DFT results

| Crystal | Symmetry | Case | Functional | Remark | Mean ε_trans [%] |
|---|---|---|---|---|---|
| hexagonal La2O3 | P-3m1 | +1.5% uniaxial strain along [1-100] | DFT (PBEsol) | - | -0.609 |
| Zr2AlC MAX phase | - | under uniaxial strain of -1% in the [0001] direction | r2SCAN meta-GGA | - | 0.199 |
| Cd2GeSiO6 | R3, rhombohedral | under uniaxial strain of +1.6% in the [0001] direction | r2SCAN meta-GGA | - | -0.316 |
| low cristobalite (SiO2) | - | under uniaxial strain of +1% in the [110] direction | DFT (PBE) | - | 0.055 |
| Pt3S2Se4 | P-3m1, trigonal | under uniaxial strain of -1.5% in the [11-20] direction | PBE+D3(BJ) | - | 0.636 |
| Pr2CN2O2 | P-3m1, trigonal | under uniaxial strain of +1.5% in the [11-20] direction | DFT (PBEsol) | - | -0.432 |
| MgZnO2 | P4mm | +1.5% uniaxial strain along [001] | DFT (PBEsol) | - | -0.452 |
| Cd2AsCl | P3m1, trigonal | under uniaxial strain of +2% in the [0001] direction | DFT (PBEsol) | - | -0.317 |
| ZrMoN2 | P-6m2, hexagonal | under uniaxial strain of -0.5% in the [1-100] direction | DFT (PBE) | - | 0.160 |
| 8H-SiC | - | under uniaxial strain of +0.5% in the [1-100] direction | DFT (PBE) | - | -0.070 |
| Ga2AlPAs2 | P3m1 | +2.4% uniaxial strain along [0001] | DFT (PBE) | - | -0.402 |
| NbAl5 | P6322, hexagonal | under uniaxial strain of +1.6% in the [0001] direction | DFT (PBE) | - | -0.509 |
| Mg2SnSiO6 | R3, rhombohedral | under uniaxial strain of +3% in the [0001] direction | DFT (PBEsol) | - | -0.432 |
| Na4LiF5 | R-3m | -0.5% uniaxial strain along [0001] | DFT (PBEsol) | - | 0.134 |
| rutile VO2 | P42/mnm, tetragonal | under uniaxial strain of -0.5% in the [001] direction | DFT (PBEsol) | - | 0.132 |
| Ru5Ir | R32, rhombohedral | under uniaxial strain of -2% in the [11-20] direction | r2SCAN meta-GGA | - | 0.511 |
| NaMn7O7F | P3m1 | -1.6% uniaxial strain along [0001] | DFT (PBE) | not the ground state | 0.566 |
| Ru7Co | P4/mmm | -0.8% uniaxial strain along [001] | DFT (PBEsol) | - | 0.250 |
| In2Te5 | I4/m | +0.75% uniaxial strain along [001] | DFT (PBEsol) | - | -0.128 |
| LaYO3 | P3m1, trigonal | under uniaxial strain of -2.25% in the [1-100] direction | DFT (PBE) | - | 1.209 |
| alpha-KHF2 | I4/mcm, tetragonal | under uniaxial strain of +1.5% in the [110] direction | DFT (PBEsol) | - | -0.323 |
| K2Sn2AsSb | P3m1 | +2% uniaxial strain along [1-100] | DFT (PBE) | - | -0.543 |
| GaAlO3 | R32, rhombohedral | under uniaxial strain of +2.4% in the [0001] direction | DFT (PBE) | - | -0.461 |
| Sn2PtS5Se | P3m1, trigonal | under uniaxial strain of +0.5% in the [0001] direction | PBE+D3(BJ) | - | -0.055 |
| PtMn | P4/mmm | +3% uniaxial strain along [001] | DFT (PBEsol) | doubtful: the run may have ended in a false, metastable or unconverged electronic or spin state | -1.034 |
| 1T-HfSe2 | P-3m1, trigonal | under uniaxial strain of -1.6% in the [11-20] direction | PBE+D3(BJ) | - | 0.272 |
| SiGe | P-6m2, hexagonal | under uniaxial strain of +2% in the [11-20] direction | DFT (PBEsol) | - | -0.370 |
| Li2Si | R-3m, rhombohedral | under uniaxial strain of -3% in the [0001] direction | DFT (PBEsol) | - | 0.290 |
| CoNi3 | R-3m, rhombohedral | under uniaxial strain of -1.5% in the [0001] direction | DFT (PBEsol) | - | 0.332 |
| In2PAs | I-42d, tetragonal | under uniaxial strain of +0.5% in the [001] direction | DFT (PBE) | - | -0.175 |
| B5P3As2 | R3m, rhombohedral | under uniaxial strain of +1.5% in the [0001] direction | DFT (PBEsol) | - | -0.143 |
| Ba2ZrTiO6 | P4/mmm, tetragonal | under uniaxial strain of -0.8% in the [001] direction | DFT (PBE) | - | 0.194 |